Computed values

Compound & Case & Theory & Remark & Result \\
\hline
α-cristobalite SiO2(101) with 4.9 single silanols per nm² & band of the O-H stretch of OH bonded to Hf (the lower in wavenumber of 2 such; one mode per cell) at the reacting site after the step Hf-O-H* + SiCl4 → Hf-O-SiCl3* + HCl (earlier: HfCl4 binds at O-H and loses Cl as HCl, then H2O replaces the grafted group's Cl with OH, releasing HCl (three times)), 1.6 nm² cell & r²SCAN+rVV10 & the product may have lower forms & mean length of the bonds involved in the stretch 0.962 Å; Cartesian force constant of the bonded pair projected onto the bond axis 49.8 eV/Å² \\
H/Si(100)-(2×1) at 1 ML coverage (one H on each dimerized Si) & band of the antisymmetric Al-C stretch of CH3 bonded to Al (mixed with the rock of CH3 bonded to Al; one mode per cell) at the reacting site after the step Si-H* + AlMe3 → Si-AlMe2* + CH4, 1.2 nm² cell & GGA-PBEsol & the product may have lower forms & mean length of the bonds involved in the stretch 1.955 Å \\